Simulation summary

Crystal	Space group	Theory	Result
RhCaO3	P6322	r2SCAN	nearest neighbours (Rh–O) 2.00 Å; nearest neighbours (Ca–O) 2.37 Å
PdAgSe4	P2/c	r2SCAN	permittivity at 633 nm (ε1) 8.5; permittivity at 633 nm (ε2) 14
SnRuCe	C2/m	r2SCAN	bulk modulus 87 GPa
SnAs2Te4	Cmcm	r2SCAN+rVV10	nearest neighbours (As–Te) 2.75 Å; nearest neighbours (Sn–Te) 2.89 Å